Computed values

At the PBEsol ΔSCF on r2SCAN+rVV10 geometries level, an O atom (bonded to Ru, and to Zn of the surface) of intact adsorbed RuO4 on wurtzite ZnO(10-10) fluorinated to 11.9 F/nm² (surface coverage 0.75 nm⁻²) (remark: not checked against measurements; the surface is metastable, as it has a lower form; less sure, as electrons probably drifted into a level that the hole pulls down) shows an O 1s binding energy minus that of O bonded to Ru in gaseous RuO4 of -1.29 eV.

At the r2SCAN ΔSCF level, an O atom (neighbours Zn at 1.92 Å (which has 4 O), Zn at 1.95 Å (3 O), Zn at 2.04 Å (4 O), Zn at 2.08 Å (4 O); 3.32 Å from the defect) at an O vacancy (charge 0; the missing O was bonded to 1 In and 3 Zn; nearest metals Zn at 1.7 Å, In at 1.8 Å, Zn at 2.1 Å, Zn at 2.2 Å and Zn at 3.2 Å) in a-InZnO (In:Zn = 1:5) (remark: not checked against measurements; a learned potential made the glass; includes a lasting rearrangement of the glass) shows a XPS chemical shift ΔEb of the O 1s level relative to its mean in the defect-free film of 0.54 eV.

According to r2SCAN ΔSCF, an O atom (of a hydroxyl; neighbours Ga at 1.98 Å (which has 3 O), Ga at 2.14 Å (5 O), In at 2.26 Å (5 O); H at 0.973 Å; 0.97 Å from the defect) at interstitial H (charge -1; as a hydroxyl; nearest metals Ga at 2.4 Å, Ga at 2.7 Å, Ga at 2.7 Å, Zn at 2.7 Å and Zn at 2.7 Å) in amorphous In-Ga-Zn oxide (In:Ga:Zn = 1:3:2) (remark: a learned potential made the glass; metals trap two of the electrons, and in HSE06 such forms are almost never as stable as charge +1; includes a lasting rearrangement of the glass; without the cell's charged background, about 0.2 eV higher per unit of positive charge) has a XPS chemical shift ΔEb of the O 1s level relative to its mean in the defect-free film of 1.54 eV.

At the PBEsol ΔSCF on r2SCAN+rVV10 geometries level, an O atom (in C3H9O4Si; bonded to 2 O) of the adsorbed product of the step O-SiHMe(OEt)* + O3 → O-SiH(OEt)(OOOMe)* (earlier: SiHMe(OEt)2 binds at O-H and loses OEt as EtOH) on α-cristobalite SiO2(101) with 4.9 Q³ silanols/nm² (surface coverage 0.61 nm⁻²) (remark: not checked against measurements; the product may have lower forms; less sure, as electrons probably drifted into a level that the hole pulls down) shows a core-level O 1s binding-energy shift relative to O bonded to 2 O in gaseous O3 of -6.76 eV.

According to PBEsol ΔSCF on HSE06 geometries, an O atom (bonded to 3 Zr at 2.05 to 2.11 Å; 2.3 Å from the defect's centre; 1.6 Å into the amorphous ZrO2 from the interface) at an O vacancy (charge -1; spin moment 1 μB; 1.9 Å into the amorphous ZrO2 from the interface) in a stack of a-ZrO2/a-Al2O3 stack (remark: atoms' shifts narrowly missed their lab check; one small model of the interface; the mean of any spin-split line) has a XPS binding-energy shift of O 1s from the same atom's defect-free value of -0.24 eV.

According to HSE06 ΔSCF on r2SCAN+rVV10 geometries, an O atom (bonded to H and C, and to 2 La of the surface) of intact adsorbed HCOOH on clean h-La2O3(0001) surface (surface coverage 0.83 nm⁻²) (remark: its lab check passed, but had no case like this; the substrate's O line converged slowly; at best metastable, as a reacted form is lower; a bond of the surface opens; a little less sure, as it converged slowly) has an O 1s core-level shift with respect to the substrate line of 3.92 eV.

At the PBEsol ΔSCF on HSE06 geometries level, an O atom (bonded to 3 Zr at 1.96 to 2.18 Å; 3.3 Å from the defect's centre; 1.5 Å into the amorphous ZrO2 from the interface) at an O vacancy (charge +1; spin moment 1 μB; 2.8 Å into the amorphous ZrO2 from the interface) in a stack of a-ZrO2/a-SiO2 stack (remark: atoms' shifts narrowly missed their lab check; one small model of the interface; the mean of any spin-split line; includes a wider rearrangement of the stack; atoms move off their sites) shows a XPS binding-energy shift of O 1s from the same atom's defect-free value of 0.62 eV.

According to r2SCAN ΔSCF on r2SCAN+rVV10 geometries, an O atom (bonded to H and C; donating an H bond to O) of intact adsorbed HCOOH on aminated monoclinic HfO2(001), with 3.8 bridging NH2 and 3.8 bridging OH per nm² (coverage 0.95 per nm²) (remark: not checked against measurements; the surface is metastable, as it has a lower form; at best metastable, as a reacted form is lower) has an O 1s BE shift (ref. O bound to H and C in HCOOH gas) of -1.97 eV, an initial-state contribution to the O 1s XPS shift relative to O bonded to H and C in the isolated HCOOH molecule of -0.08 eV and a screening part of the O 1s BE shift vs. the O with H and C neighbors in gaseous HCOOH of -1.89 eV.

At the HSE06 ΔSCF on r2SCAN geometries level, an O atom (neighbours In at 2.07 Å (which has 5 O), In at 2.13 Å (5 O), In at 2.17 Å (5 O), In at 2.42 Å (6 O); 3.99 Å from the defect) at an O vacancy (charge +2; the missing O was bonded to 2 In and 1 Zn; nearest metals Zn at 1.5 Å, In at 2.1 Å, Zn at 2.7 Å, In at 2.9 Å and Zn at 3.1 Å) in a-InZnO (In:Zn = 2:1) (remark: not checked against measurements; a learned potential made the glass; without the cell's charged background, about 0.2 eV higher per unit of positive charge) shows a XPS chemical shift ΔEb of the O 1s level relative to its mean in the defect-free film of -0.18 eV.

At the HSE06 ΔSCF on r2SCAN geometries level, the O atom (of those within 4 Å) whose 1s level changes most at interstitial H (charge -1) in amorphous In-Ga-Zn-O (In:Ga:Zn = 3:1:1) (remark: not checked against measurements; a learned potential made the glass; without the cell's charged background, about 0.2 eV higher per unit of positive charge; some sites aren't minima in HSE06; some sites include a lasting rearrangement of the glass; most sites probably have a lower form) shows a ΔEB(O 1s) relative to the O average in the defect-free film (mean of the 5 sites coordinated to 4 In) of -0.61 eV, an O 1s core-level shift (CLS) from the mean O 1s binding energy of the defect-free film, averaged over the 3 sites with 1 In and 2 Ga nearest neighbours of 0.00 eV and an average O 1s chemical shift for oxygen bonded to 1 In, 1 Ga and 1 Zn (3 sites, relative to the mean oxygen binding energy in the defect-free film) of -0.34 eV.

At the PBEsol ΔSCF on r2SCAN+rVV10 geometries level, an O atom (in C5H7O2; bonded to C, and to 2 Rh of the surface) of the adsorbed product of the step Cu(acac)2 → Cu(acac)* + acac* on bare Rh(111) slab (surface coverage 1.01 nm⁻²) (remark: not checked against measurements; the product may have lower forms) shows an EB(O 1s) + Φ(adsorbate-free surface) − EB(O 1s of O bonded to 2 H in gas-phase H2O) of -3.92 eV.

At the r2SCAN ΔSCF on r2SCAN+rVV10 geometries level, an O atom (in C5H7O2; bonded to 2 C) of reacted acetylacetone (enol) (split into C5H7O2 (on C) and H (on C)) on unpassivated diamond (100) 2×1 with symmetric dimers (surface coverage 0.99 nm⁻²) (remark: not checked against measurements; other products may be lower) shows a core-level shift (CLS) of O 1s with respect to O bound to C in the free acetylacetone molecule of 0.18 eV, an initial-state part of the O 1s shift (relative to O bonded to C in gaseous Hacac) of 1.46 eV and a final-state (screening) contribution to the O 1s core-level binding-energy shift relative to O bonded to C in gaseous Hacac of -1.28 eV.

According to HSE06 ΔSCF on r2SCAN geometries, an O atom (neighbours Zn at 1.93 Å (which has 4 O), Zn at 1.95 Å (4 O), Zn at 1.98 Å (3 O), Zn at 2.17 Å (5 O); 3.12 Å from the defect) at interstitial H (charge -1; as H on metal; nearest metals Zn at 1.6 Å, In at 2.2 Å, Zn at 2.6 Å, Ga at 2.7 Å and Ga at 3.1 Å) in amorphous In-Ga-Zn-O (In:Ga:Zn = 1:3:6) (remark: not checked against measurements; a learned potential made the glass; usually not the lowest form at this charge; includes a lasting rearrangement of the glass; without the cell's charged background, about 0.2 eV higher per unit of positive charge) has a XPS chemical shift ΔEb of the O 1s level relative to its mean in the defect-free film of -0.17 eV.

According to LAK ΔSCF on r2SCAN geometries, an O atom (of a hydroxyl; neighbours Ga at 1.87 Å (which has 4 O), Ga at 1.94 Å (5 O); H at 0.997 Å; 1.0 Å from the defect) at an O vacancy holding two H (charge +2; as one H on metal and a hydroxyl; the missing O was bonded to 3 Ga; nearest metals Ga at 1.9 Å, Ga at 2.0 Å, Ga at 2.4 Å, In at 3.3 Å and Ga at 3.3 Å) in a-InGaO (In:Ga = 1:1) (remark: a learned potential made the glass; without the cell's charged background, about 0.2 eV higher per unit of positive charge) has a XPS chemical shift ΔEb of the O 1s level relative to its mean in the defect-free film of 1.80 eV.

At the RPBE ΔSCF on r2SCAN+rVV10 geometries level, an O atom (bonded to C, and to 2 W of the surface) of intact adsorbed RuCpEt(CO)2 on bare W(110) (coverage 0.88 per nm²) (remark: not checked against measurements) shows a core-level O 1s binding-energy shift (relative to O bonded to C in gaseous RuCpEt(CO)2, after adding the adsorbate-free surface's work function) of -2.43 eV.

At the PBEsol ΔSCF on HSE06 geometries level, an O atom (bonded to 1 H at 0.97 Å and 2 In at 2.09 to 2.17 Å; bonded to the added H; 0.9 Å into the amorphous InGaZnO4 from the interface) at a Ga vacancy with added 3 H (charge 0; 3.0 Å into the amorphous InGaZnO4 from the interface) in a stack of a-SiO2/a-InGaZnO4 stack (remark: atoms' shifts narrowly missed their lab check; one small model of the interface; includes a wider rearrangement of the stack; an unsure alignment; atoms move off their sites) shows a XPS binding-energy shift of O 1s from the same atom's defect-free value of 1.23 eV, an initial-state contribution to the O 1s core-level shift relative to the same atom without the defect of 0.55 eV and a final-state term of ΔEB(O 1s) relative to the same atom in the defect-free model of 0.68 eV.

According to HSE06 ΔSCF, an O atom (bonded to 3 Al at 1.75 to 1.84 Å; 1.7 Å from the defect's centre; 2.2 Å into the amorphous Al2O3 from the interface) at an O vacancy (charge +2; 1.7 Å into the amorphous Al2O3 from the interface) in a stack of Al2O3/In0.5Ga0.5As(001) stack (cation-terminated substrate) (remark: atoms' shifts narrowly missed their lab check; one small model of the interface; the alloy is an ordered stand-in) has a XPS binding-energy shift of O 1s from the same atom's defect-free value of 2.95 eV.

At the HSE06 ΔSCF on r2SCAN geometries level, an O atom (of a hydroxyl; neighbours Zn at 2.03 Å (which has 4 O), In at 2.28 Å (5 O), In at 2.28 Å (5 O); H at 0.986 Å; 0.99 Å from the defect) at an O vacancy holding two H (charge 0; as one H on metal and a hydroxyl; the missing O was bonded to 2 In and 1 Ga; nearest metals Ga at 1.9 Å, In at 2.3 Å, In at 2.5 Å, Zn at 3.2 Å and Zn at 3.8 Å) in amorphous In-Ga-Zn-O (In:Ga:Zn = 5:1:6) (remark: a learned potential made the glass; it may ionize in a larger cell) shows a XPS chemical shift ΔEb of the O 1s level relative to its mean in the defect-free film of 1.17 eV.

At the LAK ΔSCF on r2SCAN geometries level, a hydroxyl's O at interstitial H (charge -1; with two electrons trapped on metals) in amorphous In-Ga-Zn-O (In:Ga:Zn = 4:2:3) (remark: a learned potential made the glass; without the cell's charged background, about 0.2 eV higher per unit of positive charge; most sites may ionize in a larger cell; some sites include a lasting rearrangement of the glass; most sites are probably less stable than at charge +1) shows an average O 1s chemical shift from the mean oxygen binding energy in the defect-free film (24 sites) of 1.25 eV, a ΔBE(O 1s) relative to the O mean in the defect-free film (min of 24 sites) of 0.62 eV, a highest of 24 site-resolved oxygen 1s binding-energy shifts, with the oxygen mean in the defect-free film taken as zero of 2.20 eV and an O 1s core-level shift (CLS) from the mean O 1s binding energy of the defect-free film, averaged over the 6 sites with 2 In and 1 Zn nearest neighbours of 1.29 eV.

According to r2SCAN ΔSCF, Hf on Zr's site next to Mg on Zr's site in monoclinic ZrO2 in P21/c (charge -2, atom: O with 2 Zr at 2.10 to 2.23 Å, 1 Hf at 2.17 Å and 1 Mg at 2.26 Å, 2.2 Å from the defect) (remark: such values missed their lab check) has an O 1s binding energy shift with respect to the corresponding site in the pristine bulk of -0.73 eV, an O 1s core-level shift with respect to the site-averaged pristine bulk value of -0.50 eV, an O 1s BE shift due to initial-state effects, relative to the same lattice site in the pristine bulk of -0.80 eV and a screening contribution to the O 1s binding-energy shift with respect to the corresponding site in the pristine crystal of 0.07 eV.

According to r2SCAN ΔSCF on r2SCAN+rVV10 geometries, an O atom (in HO2Ru; bonded to Ru) of reacted RuO4 (split into HORu (with H from the slab, on C) and 3 × O (on Si)) on Si(111) slab with every first-layer Si terminated by a single CH3 (surface coverage 0.87 nm⁻²) (remark: not checked against measurements; other products may be lower; less sure, as electrons probably drifted into a level that the hole pulls down) has an O 1s binding energy minus that of O bonded to Ru in gaseous RuO4 of -5.65 eV and a final-state term of ΔBE(O 1s) vs. gas-phase RuO4 (reference O bonded to Ru) of -2.46 eV.

According to r2SCAN ΔSCF, the O atom (of those within 4 Å) whose 1s level changes most at an O vacancy (charge +2) in InGaZnO4 in a low-density amorphous state at 5.24 g/cm³ (remark: not checked against measurements; a learned potential made the glass; without the cell's charged background, about 0.2 eV higher per unit of positive charge; some sites aren't minima in HSE06; most sites include a lasting rearrangement of the glass) has an O 1s core-level shift (CLS) from the mean O 1s binding energy of the defect-free film, averaged over the 4 sites with 2 In and 1 Zn nearest neighbours of -0.20 eV.

At the HSE06 ΔSCF on r2SCAN+rVV10 geometries level, an O atom (bonded to P of the surface) of adsorbed atomic O on bare InP(110) (coverage 0.68 per nm²) (remark: not checked against measurements) shows an O 1s BE shift from O with 2 bonded H neighbors in H2O vapor of -6.09 eV.

According to r2SCAN ΔSCF, a random atom in amorphous In-Ga-Zn-O (In:Ga:Zn = 2:1:1) (defect-free) (remark: not checked against measurements; a learned potential made the glass) has an average O 1s chemical shift for oxygen bonded to 1 In, 1 Ga and 1 Zn (5 sites, relative to the mean oxygen binding energy in the defect-free film) of -0.08 eV, an average Zn 2p chemical shift from the mean zinc binding energy in the defect-free film (16 sites) of -0.16 eV, a ΔBE(Zn 2p) relative to the Zn mean in the defect-free film (min of 16 sites) of -0.57 eV, a highest of 16 site-resolved zinc 2p binding-energy shifts, with the zinc mean in the defect-free film taken as zero of 0.45 eV and a Zn 2p binding energy shift scatter (1σ, 16 sites) of 0.29 eV.

At the PBEsol ΔSCF on HSE06 geometries level, an O atom (bonded to 1 Si at 1.60 Å and 1 Ga at 1.84 Å with an angle of 124°; 3.5 Å from the defect's centre; 0.7 Å into the amorphous SiO2 from the interface) at an N vacancy with added 2 H (charge 0; spin moment 1 μB; 0.3 Å into the amorphous SiO2 from the interface) in a stack of SiO2 on GaN(1-100) (remark: atoms' shifts narrowly missed their lab check; one small model of the interface; the mean of any spin-split line; atoms move off their sites; a lower structure may be missing) shows a XPS binding-energy shift of O 1s from the same atom's defect-free value of -0.03 eV.

According to HSE06 ΔSCF on r2SCAN geometries, the O atom (of those within 4 Å) whose 1s level changes most at an O vacancy holding two H (charge 0) in a-Ga2O3 (remark: not checked against measurements; a learned potential made the glass) has an average O 1s chemical shift from the mean oxygen binding energy in the defect-free film (8 sites) of -0.23 eV, a ΔBE(O 1s) relative to the O mean in the defect-free film (min of 8 sites) of -0.97 eV, a highest of 8 site-resolved oxygen 1s binding-energy shifts, with the oxygen mean in the defect-free film taken as zero of 0.97 eV and an O 1s binding energy shift scatter (1σ, 8 sites) of 0.64 eV.

At the HSE06 ΔSCF on r2SCAN geometries level, the O atom (of those within 4 Å) whose 1s level changes most at an O vacancy (charge +2) in amorphous In-Ga-Zn-O (In:Ga:Zn = 5:1:3) (remark: not checked against measurements; a learned potential made the glass; without the cell's charged background, about 0.2 eV higher per unit of positive charge; some sites aren't minima in HSE06; some sites include a lasting rearrangement of the glass) shows an average O 1s chemical shift from the mean oxygen binding energy in the defect-free film (27 sites) of 0.22 eV, a ΔBE(O 1s) relative to the O mean in the defect-free film (min of 27 sites) of -0.78 eV, a highest of 27 site-resolved oxygen 1s binding-energy shifts, with the oxygen mean in the defect-free film taken as zero of 1.11 eV, an O 1s core-level shift (CLS) from the mean O 1s binding energy of the defect-free film, averaged over the 6 sites with 2 In and 2 Zn nearest neighbours of 0.46 eV and an O 1s core-level shift (CLS) from the mean O 1s binding energy of the defect-free film, averaged over the 5 sites with 3 In and 1 Zn nearest neighbours of 0.41 eV.

At the LAK ΔSCF on r2SCAN geometries level, an O atom (neighbours Ga at 1.85 Å (which has 4 O), Ga at 1.85 Å (4 O), Zn at 2.02 Å (4 O)) in a-GaZnO (Ga:Zn = 2:1) (pristine structure from quench run 4) (remark: not checked against measurements; a learned potential made the glass) shows a XPS chemical shift ΔEb of the O 1s level relative to its mean in the defect-free film of -0.02 eV.

At the PBEsol ΔSCF on r2SCAN geometries level, Au on the Ti site (AuTi) in tetragonal TiSrO3 in I4/mcm (charge +1, atom: O with 1 Au at 1.98 Å, 1 Ti at 2.01 Å and 4 Sr at 2.58 to 3.00 Å, 2.0 Å from the defect) (remark: such values missed their lab check) shows an O 1s binding energy shift with respect to the corresponding site in the pristine bulk of 0.57 eV and an O 1s core-level shift with respect to the site-averaged pristine bulk value of 0.57 eV.

According to RPBE ΔSCF on r2SCAN+rVV10 geometries, an O atom (bonded to C and Ti, and to Ru of the surface; one of 3 alike) of intact adsorbed Ti(OiPr)4 on bare Ru(0001) slab (surface coverage 0.63 nm⁻²) (remark: not checked against measurements) has a core-level O 1s binding-energy shift (relative to O bonded to C and Ti in gaseous Ti(OiPr)4, after adding the adsorbate-free surface's work function) of 0.27 eV.

According to r2SCAN ΔSCF on r2SCAN+rVV10 geometries, an O atom (bonded to H and C; accepting an H bond from O, donating an H bond to O) of intact adsorbed acetic acid on (0001) face of alpha-phase Al2O3, hydroxylated to 5.1 terminally bound and 5.1 bridge-bonded OH per nm² (surface coverage 0.73 nm⁻²) (remark: not checked against measurements; a bond of the surface opens) has an O 1s BE shift (ref. O bound to H and C in AcOH gas) of -0.15 eV, an initial-state contribution to the O 1s XPS shift relative to O bonded to H and C in the isolated AcOH molecule of 1.38 eV and a screening part of the O 1s BE shift vs. the O with H and C neighbors in gaseous AcOH of -1.53 eV.

According to r2SCAN ΔSCF, W on the Hf site adjacent to Sc on the Hf site (WHf–ScHf) in ordered Hf0.5Zr0.5O2 in Pc (polar orthorhombic phase, Hf and Zr in alternate (001) planes, charge +1, atom: O with 1 W at 1.81 Å, 1 Zr at 2.36 Å and 1 Sc at 2.38 Å, 1.8 Å from the defect) (remark: such values missed their lab check) has an O 1s binding energy shift with respect to the corresponding site in the pristine bulk of 1.11 eV, an O 1s core-level shift with respect to the site-averaged pristine bulk value of 0.89 eV, an O 1s BE shift due to initial-state effects, relative to the same lattice site in the pristine bulk of 1.55 eV and a screening contribution to the O 1s binding-energy shift with respect to the corresponding site in the pristine crystal of -0.44 eV.